First-principles data

Crystal; Space group; Case; Theory; Remark; Result
glassy Ga2O3; -; "Ga atom (bonded to 4 O; 3.27 Å from the defect) at an O vacancy holding one H (charge +1; as H on metal; the missing O was bonded to 3 Ga; nearest metals Ga at 1.8 Å, Ga at 2.1 Å, Ga at 2.4 Å, Ga at 3.2 Å and Ga at 3.5 Å)"; LAK on r2SCAN geometries; "such values missed their lab check; a learned potential made the glass; the sign means little, as η is near 1"; ⁷¹Ga C_Q -18.1 MHz
one N atom on suspended monolayer hexagonal BN with a single B vacancy, its 3 rim atoms substituted with O; -; at the deepest site; RPBE-D3(0) on r2SCAN+rVV10 geometries; "bonds of the sheet break open; a lower state that displaces an atom of the sheet isn't counted"; total m_spin 1 μB
hydroxylated monoclinic HfO2(-111), with 2.3 terminal OH, 2.3 bridging OH and 2.3 H2O per nm²; -; O atom (bonded to H and C, and to Hf of the surface) of intact adsorbed MeOH, coverage 0.76 per nm²; r2SCAN on r2SCAN+rVV10 geometries; -; "Bader atomic charge q(O) in the electronic ground state -1.26 e; net Bader charge of the core-ionized oxygen atom, core-hole charge included -0.81 e; screening electrons gained by the adsorbate with the core hole (Bader count, which overstates charge transfer) 0.17"
a regular Al-O bond near the interface of Al2O3 on GaN(0001); -; 1.1 Å into the amorphous Al2O3 from interface 2, the N face, (000-1), of GaN against Al2O3, total charge 0, reaction: Al-O + H2 → Al-H + H-O; DFT (r2SCAN); "one path at one site in one model; not checked against measurements"; "energy of the reaction-path starting point relative to the neutral site and H2 at infinite separation 0.76 eV; energy of the transition state with respect to the neutral site plus free H2 2.51 eV; E_FS relative to neutral site + H2(g) 2.19 eV"
the reaction MoCp2* + H* → Mo(Cp)* + CpH* on Mo/N-terminated β-Mo2N(001); -; -; optB88-vdW//rev-vdW-DF2; "this method puts whole depositions too far uphill; an adsorbate's ring lies on the surface, and has nearly left its metal"; reaction energy relative to isolated adsorbed species, without coadsorbate interactions -0.16 eV
h-boron nitride; P6_3/mmc, No. 194; carbon–vacancy defect pair (CB–VN), at the measured lattice, charge -1, spin 1/2, about C1 symmetry, nucleus: N with 3 B at 1.44 to 1.47 Å, 2.83 Å from the atom with the most spin; hybrid DFT (HSE06); this charge is never the stable one; "smallest-magnitude principal value of the ¹⁴N hyperfine tensor -0.61 MHz; intermediate-magnitude principal value of the ¹⁴N hyperfine tensor -1.01 MHz; principal ¹⁴N hyperfine coupling constant of largest magnitude 3.67 MHz; core-polarization contribution to the ¹⁴N isotropic hyperfine coupling constant -1.51 MHz"
the reaction dmap* → CH3N(CH3)CH2C(CH3)O* + H* on Al/Cu-terminated θ-CuAl2(101); -; dmap: 1-dimethylamino-2-propoxide; rev-vdW-DF2; "this method missed its lab check; the barrier may be too low, as DFT didn't follow the whole path"; forward activation barrier from the adsorbed reactant 1.66 eV
amorphous In-Ga-Zn-O (In:Ga:Zn = 1:1:4); -; "O atom (bonded to 1 In and 2 Zn; 3.81 Å from the defect) at interstitial H (charge -1; as H on metal; nearest metals Zn at 1.7 Å, In at 2.0 Å, Zn at 2.8 Å, In at 3.3 Å and Zn at 3.4 Å)"; HSE06 on r2SCAN geometries; "such values missed their lab check; a learned potential made the glass; usually not the lowest form at this charge"; ¹⁷O quadrupolar coupling constant C_Q 5.63 MHz
amorphous In-Ga-Zn-O (In:Ga:Zn = 1:2:1); -; O atom (of those within 4 Å) whose 1s level changes most at an O vacancy (charge +2); r2SCAN with half a core hole; "such values missed their lab check; a learned potential made the glass; some sites aren't minima in HSE06; some sites include a lasting rearrangement of the glass"; "defect-induced shift of the O K-edge XANES centroid for the same atom (mean of 34 sites) -0.17 eV; minimum signed shift among 34 sites of the O K-edge NEXAFS centroid from that of the same atom in the defect-free cell -0.78 eV; ΔE_centroid (O K-edge XAS, same atom with defect minus without, max over 34 sites) 0.84 eV; spread (1 s.d.) of the shift in the centre of gravity of the O K-edge absorption among 34 sites 0.31 eV; first-moment (centroid) shift ΔE of the O K-edge absorption versus the same atom in the defect-free host, mean for the 6 sites coordinated to 2 Ga and 1 Zn -0.10 eV; first-moment (centroid) shift ΔE of the O K-edge absorption versus the same atom in the defect-free host, mean for the 3 sites coordinated to 2 Ga and 2 Zn -0.46 eV"
monoclinic diarsenic tritelluride; -; gadolinium incorporated on the arsenic sublattice (GdAs), 4i Wyckoff site, 3 Te neighbours, mean distance 2.67 Å; DD-RSH-CAM; "a lower state may be missing; this method missed its lab check"; stable dopant charge state q (the only one) 0.00 e
V_O defect in the interface region of a-ZrO2 on a-Al2O3; -; 0.6 Å into the amorphous ZrO2 from interface 1, total charge 0, reaction: the O vacancy + H2 → 2 H on its cations; hybrid DFT (HSE06); "one path at one site in one model; the H2 is bound to the site; an end point may not be fully relaxed; the start is hardly a minimum; not checked against measurements"; energy of the reaction-path starting point relative to the neutral site and H2 at infinite separation 0.56 eV
ZnInGaO4; R3m; Gd on In's site, ordered model, neutral; DFT (PBEsol); its small supercell probably lowers the symmetry; "smallest eigenvalue of the on-site force-constant matrix of Gd 9.1 eV/Å²; Gd self-force constant in the principal direction of intermediate stiffness 17.4 eV/Å²; on-site force constant of Gd along the stiffest direction 17.4 eV/Å²"
amorphous In-Ga-Zn-O (In:Ga:Zn = 10:1:1); -; O atom (bonded to 4 In at 2.13 to 2.28 Å) (the higher in coupling of 2 such), non-defective cell, melt-quench realization 6; DFT (r2SCAN); "such values missed their lab check; a learned potential made the glass"; "¹⁷O quadrupolar coupling constant C_Q 1.43 MHz; quadrupolar asymmetry parameter η_Q 0.13"
4-layer WS2 with mixed 3R/2H stacking (AbA BcB CbC AcA); -; stacking listed bottom to top, anions in uppercase; optB86b-vdW; "not checked against measurements; this method probably binds layers somewhat too strongly"; binding energy per pair of adjacent layers 25.16 meV/Å^2
tetragonal tungsten silicide; I4/mmm, No. 139; isolated [100] nanowire with a diameter of 2.04 nm, made, 78 atoms per unit cell, composition W26Si52, T = 300 K, transport along the wire axis; RPBE on rescaled r2SCAN geometries; "not checked against measurements; functionals differ widely on its moments; its moments gain little, and may vanish with more k-points"; "G_ball 14.6 G₀; ballistic conductance per unit cross-sectional area 0.339 ×10¹⁵ S/m²; per-area ballistic conductance ratio (G/A)/(G/A)_bulk 2.59; fraction of bulk conductivity at the same constant scattering time 0.989"
β-Si3N4(0001) (OH: 6.0 nm⁻², NH: 6.0 nm⁻²); -; etch step (*N)2(*NH)Si(OH) + HF(g) + NH3(g) → (*N)2SiF(OH)···*NH2 + NH3(g) (HF adding across the Si-N back bond (to *NH), with NH3 as the proton's relay), 1.50 nm² slab model; HSE06-D3(BJ)//r2SCAN+rVV10 with a CCSD(T) cluster correction; "r2SCAN+rVV10 missed its lab check on barriers; a higher saddle may lie on the way; a lower path may exist; the saddle covers only a later part of the step; the saddle covers only part of the step; the surface is metastable, as it has a lower form"; reverse activation energy from an intermediate 0.93 eV